InGa3S4 [P3m1], neutral S vacancy (site 3 of 4), 32-atom cell, from the pure elements by PBE+D4 (remark: doubtful: it includes the strain energy of another functional's geometry) => defect formation enthalpy ΔHf 3.45 eV
W2SSeTe2 [P3m1], neutral Te-on-W antisite (next to 3 S and 3 Te), 24-atom cell, from the pure elements by r²SCAN+rVV10 => defect formation enthalpy ΔHf 4.27 eV
Si₄GeC₃ [P4̄3m], V_Si⁰ defect, 32-atom cell, from the pure elements by RPBE (remark: doubtful: it includes the strain energy of another functional's geometry) => defect formation enthalpy ΔHf 0.62 eV
blue gold (AuIn₂), V_Au⁰ defect, 24-atom cell, In-rich by PBEsol => defect formation enthalpy ΔHf 0.53 eV
Hf3S5Se [P3m1], neutral S vacancy (site 2 of 5), 36-atom cell, from the pure elements by SevenNet-0+D3(BJ) (machine-learned potential) => defect formation enthalpy ΔHf 3.38 eV
ordered Sn₁.₅Ge₁.₅N₄ [R3̄m], Sn_Ge⁰ defect, 28-atom cell, from the pure elements by PBEsol => defect formation enthalpy ΔHf 0.64 eV
spinel CdGa2O4 [Fd-3m], neutral Ga vacancy, 28-atom cell, from the pure elements by AM05 (remark: doubtful: it includes the strain energy of another functional's geometry) => defect formation enthalpy ΔHf 9.21 eV
WMoN2 [P63/mmc], neutral H interstitial, 32-atom cell, from the pure elements by PBE => defect formation enthalpy ΔHf 1.80 eV
Mg₂CdZnO₄ [P4/mmm], V_Mg⁰ defect, 32-atom cell, from the pure elements by PBEsol => defect formation enthalpy ΔHf 5.65 eV
hexagonal close-packed iridium, Irᵢ⁰ defect, 36-atom cell, from the pure elements by MEAM (force field) (remark: doubtful: the cell isn't fully relaxed) => defect formation enthalpy ΔHf 17.52 eV
AuCdSb [F4̄3m], Cdᵢ⁰ defect, 24-atom cell, from the pure elements by PET-MAD-S 1.6 (machine-learned potential) => defect formation enthalpy ΔHf 1.63 eV
ordered In₁.₅Al₀.₅O₃ [R3], Hᵢ⁰ defect, 40-atom cell, from the pure elements by SevenNet-l3i5 (machine-learned potential) => defect formation enthalpy ΔHf 0.61 eV